zinc metasilicate ilmenite was studied in DFT (PBEsol), where its ΔE$_{f}$ equals -2.28 eV atom⁻¹. Experiment gives ZnSiO3 (phase not stated) a formation enthalpy of -1262 kJ/mol, or -2.616 eV/atom.
ordered Mg$_{0.25}$Cd$_{0.75}$Cu$_{2}$ (P$\bar{4}$m2, No. 115) was studied in MACE-MPA-0 (machine-learned potential), where its ΔE$_{f}$ equals -0.04 eV atom⁻¹.
Within r²SCAN+D3(BJ), chalcopyrite zinc tin arsenide (I$\bar{4}$2d, No. 122) is found to have a ΔE$_{f}$ of -0.25 eV atom⁻¹. Experiment gives it a formation enthalpy of -58.6 kJ/mol.
Within DFT (PBEsol), vacancy-ordered double perovskite cesium hexachlorotitanate is found to have a ΔE$_{f}$ of -1.94 eV atom⁻¹. Experimentally, it has a formation enthalpy of -1797 kJ/mol.
HfTiN2 (P4/mmm) was studied in DFT (PBEsol) (remark: doubtful: it includes the strain energy of another functional's geometry), where its ΔE$_{f}$ equals -1.93 eV atom⁻¹.
BaO$_{16}$Pb$_{2}$S$_{4}$Sr (Pm, No. 6) was studied in MACE-MPA-0 (machine-learned potential), where its ΔE$_{f}$ equals -2.02 eV atom⁻¹.
Li$_{2}$Na$_{2}$Nb$_{3}$O$_{12}$Ta (R3, No. 146) was studied in DFT (PBEsol), where its ΔE$_{f}$ equals -2.65 eV atom⁻¹.
Within PET-OMAD-S (machine-learned potential), a sheet of MoReS4 (C2/m) (1 layer) (remark: doubtful: it includes the strain energy of another functional's geometry) is found to have a ΔE$_{f}$ of -0.68 eV atom⁻¹.
ordered Ba$_{0.5}$Sr$_{0.5}$F$_{2}$ (P4/nmm, No. 129) was studied in DFT (r2SCAN), where its ΔE$_{f}$ equals -4.22 eV atom⁻¹.
Within DFT (PBE), ordered Cd$_{0.25}$Hg$_{0.75}$S (P$\bar{4}$3m, No. 215) (remark: doubtful) is found to have a ΔE$_{f}$ of -0.30 eV atom⁻¹.
zircon-type scandium arsenate was studied in DFT (PBE), where its ΔE$_{f}$ equals -2.23 eV atom⁻¹.
Within revPBE, GeO$_{8}$SiSn$_{2}$ (P1, No. 1) is found to have a ΔE$_{f}$ of -1.63 eV atom⁻¹.
Pt2Si (P-62m) was studied in SevenNet-0 (machine-learned potential), where its ΔE$_{f}$ equals -0.62 eV atom⁻¹. Experiment gives Pt2Si (I4/mmm) a formation enthalpy of -213.4 kJ/mol.
Cd$_{3}$S$_{2}$Se (P3m1, No. 156) was studied in DFT (LDA) (remark: doubtful: it includes the strain energy of another functional's geometry), where its ΔE$_{f}$ equals -0.59 eV atom⁻¹.
Within DFT (PBEsol), CdS$_{2}$SeZn$_{2}$ (I$\bar{4}$m2, No. 119) is found to have a ΔE$_{f}$ of -0.70 eV atom⁻¹.
ordered PbS$_{0.6}$Se$_{0.4}$ (R$\bar{3}$m, No. 166) was studied in DFT (PBE) (remark: doubtful: it includes the strain energy of another functional's geometry), where its ΔE$_{f}$ equals -0.56 eV atom⁻¹.